Within PBEsol (partly with r2SCAN force constants) + T-matrix and Boltzmann transport, Hᵢ in aluminum arsenide (charge -1, no free-carrier scattering, 1e20 defects/cm³) (remark: the same calculation in r2SCAN missed its lab check on dopants that give free carriers; the defect's scattering is probably a little low) is found to have a loss of lattice thermal conductivity (LTC) at 300 K of 54 % and a 300 K thermal resistivity rise due to defects of 17 m K/kW.
Within PBEsol (partly with r2SCAN force constants) + T-matrix and Boltzmann transport, S_N in gallium nitride (charge +1, no free-carrier scattering, 1e20 defects/cm³, averaged over directions) (remark: the same calculation in r2SCAN missed its lab check on dopants that give free carriers; the defect's scattering is probably a little low) is found to have a loss of lattice thermal conductivity (LTC) at 300 K of 33 % and a 300 K thermal resistivity rise due to defects of 2.2 m K/kW.
Within HSE06 (partly with r2SCAN force constants) + T-matrix and Boltzmann transport, Y_Si in zincblende Ge₀.₅Si₀.₅ (ordered model, charge +1, Y relaxed off the site, no free-carrier scattering, 1e20 defects/cm³) (remark: the same calculation in r2SCAN missed its lab check on dopants that give free carriers; rough, as its electronic state depends on the k-points; the real, disordered material conducts heat much less well) is found to have a loss of lattice thermal conductivity (LTC) at 300 K of 78 % and a 300 K thermal resistivity rise due to defects of 26 m K/kW.
Mo_Si in 4H-silicon carbide (4H polytype, quasi-cubic (k) Si site, charge +2, no free-carrier scattering, 1e20 defects/cm³, averaged over directions) was studied in HSE06 (partly with r2SCAN force constants) + T-matrix and Boltzmann transport (remark: the same calculation in r2SCAN missed its lab check on dopants that give free carriers; the defect's scattering is probably a little low; from a small supercell, whose images affect the defect strongly), where its loss of lattice thermal conductivity (LTC) at 300 K equals 63 % and its 300 K thermal resistivity rise due to defects equals 3.6 m K/kW.
Siᵢ in aluminum nitride (charge +4, no free-carrier scattering, 1e20 defects/cm³, averaged over directions) was studied in HSE06 (partly with r2SCAN force constants) + T-matrix and Boltzmann transport (remark: the same calculation in r2SCAN missed its lab check on dopants that give free carriers; the defect's scattering is probably a little low; rough, as an atom is too loosely held to be harmonic), where its loss of lattice thermal conductivity (LTC) at 300 K equals 69 % and its 300 K thermal resistivity rise due to defects equals 6.6 m K/kW.
Te on C's site in C (Fd-3m) (charge -1, 1 unpaired electron, Te relaxed off the site, no free-carrier scattering, 1e20 defects/cm³) was studied in PBEsol (partly with r2SCAN force constants) + T-matrix and Boltzmann transport (remark: the same calculation in r2SCAN missed its lab check on dopants that give free carriers; leaves out scattering by the defect's spin or reorientation; from a small supercell, whose images affect the defect strongly), where its loss of lattice thermal conductivity (LTC) at 300 K equals 86 % and its 300 K thermal resistivity rise due to defects equals 2.7 m K/kW.
Within HSE06 (partly with r2SCAN force constants) + T-matrix and Boltzmann transport, Ta on Si's site in β-Si3N4 (P63/m) (charge +1, no free-carrier scattering, 1e20 defects/cm³, averaged over directions) (remark: the same calculation in r2SCAN missed its lab check on dopants that give free carriers; the defect's scattering is probably a little low; this method makes the pure crystal's conductivity far too high; a defect's relative effect may be much too large) is found to have a loss of lattice thermal conductivity (LTC) at 300 K of 71 %.
Ga on In's site in bixbyite In2O3 (Ia-3) (S6-symmetric In site, neutral, 1e20 defects/cm³) was studied in HSE06 (partly with r2SCAN force constants) + T-matrix and Boltzmann transport (remark: the same calculation in r2SCAN missed its lab check), where its loss of lattice thermal conductivity (LTC) at 300 K equals 2.4 % and its 300 K thermal resistivity rise due to defects equals 1.9 m K/kW.